Calculated properties

| Crystal | Symmetry | System | Functional | Result |
|---|---|---|---|---|
| trigonal HfZrTaSe6 | P3m1 | phosphorus substituting for selenium (site 2 of 6), 1-in-24 replacement | r2SCAN+D3(BJ) | cell length a 3.665 Å; c lattice constant 18.49 Å; average bond length at the dopant site (3 nearest neighbors) 2.525 Å; relative change in volume per atom -1.102 % |
| CaPtH4 | Immm | - | PET-MAD-S 1.6 (machine-learned potential) | cell volume per atom 11 Å³/atom |
| SbSeCl | C2/m | sheet, 1 layer | r2SCAN+D3(BJ)-ATM | average electron effective mass 0.27 mₑ |
| trigonal ScPbIO6 | P312 | neutral scandium self-interstitial, 27-atom host supercell | r2SCAN meta-GGA | net spin magnetisation per cell 0.999 μ_B; highest spin magnetic moment among all atomic sites 0.132 μ_B |